Calculated properties

Hf2SnSSe5 (Cm, monoclinic), 2D sheet, 1-layer / r²SCAN+D3(BJ) / ΔEf: -1.10 eV per atom
(11-20) InAl3As3Sb surface (R3m, rhombohedral), thickness t = 6.3 Å / PBEsol / ionization potential (IP): 5.12 eV
Ti3GaC (Cmmm), neutral Ga vacancy, 30-atom cell, from the pure elements / r2SCAN / formation energy: 3.64 eV
(110) TiAu2Al surface (P4/mmm, tetragonal), thickness t = 4.3 Å / LDA / highest spin moment of any atom: 0.834 Bohr magnetons
(110) CaLaNiCu surface (Amm2, orthorhombic), thickness t = 8.5 Å / PBEsol / workfunction: 3.04 eV
CsCl-type CoAl, lithium substituting for aluminum, 1 out of 16 / r2SCAN / DOS near EF (about ±0.4 eV): 0.302 states/eV per atom
CsLiTeCl6 (P312), neutral Cl vacancy, 27-atom cell / HSE06 (remark: doubtful) / computed maximum gap around the Fermi energy: 1.744 eV
CsVCl6 (C2/m, monoclinic) / WC / computed smallest direct gap: 0.945 eV
AuAl8 (I4/mmm), (110) surface, 12.0 Å film / PBEsol / mean NN distance: 2.807 Å / slab thickness d between the centres of the outermost atoms: 10.32 Å / shortest interatomic distance d_min: 2.786 Å
CaTlTeI, bromine substituting for iodine in a sheet, 1 out of 9 / PBEsol (remark: doubtful) / E_vac − E_CBM: 3.53 eV
vacancy-ordered double perovskite K2RuBr6, neutral ruthenium-site vacancy, supercell of 36 atoms / PBEsol+DMFT / maximum dynamically screened moment of a d shell in the paramagnetic state: 2.599 Bohr magnetons / maximum short-time (τ = 0) d-shell moment: 2.898 Bohr magnetons
(110) Rh3PtAl4 surface (P4/mmm, tetragonal), thickness t = 10.4 Å / optB88-vdW / workfunction: 5.05 eV
Ga3AlAs4 (P3m1, trigonal), carbon substituting for arsenic (site 1 of 4), 1 out of 16 / LDA (remark: doubtful: it includes the strain energy of another functional's geometry) / substitution energy: 2.67 eV
V2PdAg (C2/m, monoclinic) / PBEsol / DOS near EF (about ±0.4 eV): 1.108 states/eV per atom / Hill shear modulus: 83.04 GPa / Hill-averaged Young's modulus: 217.9 GPa / ν (Hill average): 0.312 / isotropic aggregate VP: 5.726 km s⁻¹ / transverse wave speed cT in a polycrystalline solid: 2.992 km s⁻¹
(10-11) Ti2Ta surface (P6/mmm, hexagonal), thickness t = 4.5 Å / PBEsol+DMFT / computed energy band gap: 0.00 eV
FeCoNiB3 (Cm), Cu substituting for Ni (site 2 of 2), 1 in 6 / r2SCAN (remark: doubtful) / substitution energy: 1.15 eV
Cs2CaF4 (I4/mmm), (001) surface, 14.7 Å film / HSE06 / computed smallest direct gap: 6.982 eV
SrAgAl5Ga (P4mm) / HSE06 / computed energy band gap: 0.00 eV
Ti2SnN (P63/mmc) / PBEsol / bulk modulus B: 146 GPa
Sr2MgZn (Fm-3m, cubic) / PBEsol / DOS near EF (about ±0.2 eV): 0.737 states/eV per atom / mean Fermi velocity ⟨vF⟩: 4.525 10⁵ m/s / Hill shear modulus: 14.47 GPa / Hill-averaged Young's modulus: 35.96 GPa / single-crystal elastic constant C11: 35.42 GPa / single-crystal elastic constant C12: 17.16 GPa
Zr3Co2Ga4 (P-6, hexagonal), manganese substituting for cobalt (next to 3 Ga and 6 Zr), 1 out of 6 / mBEEF (remark: doubtful: it includes the strain energy of another functional's geometry) / substitution energy: 1.18 eV
Sr2AuCu (P21/m), (010) surface, 6.7 Å film / HSE06 / computed energy band gap: 0.00 eV
(100) MgLaIrGe2 surface (I-4m2, tetragonal), thickness t = 10.4 Å / rev-vdW-DF2 / DOS near EF (about ±0.2 eV): 0.538 states/eV per atom
NbMoSi (Pnma, orthorhombic), neutral silicon-site vacancy, supercell of 24 atoms / HSE06 / DOS near EF (about ±0.4 eV): 0.499 states/eV per atom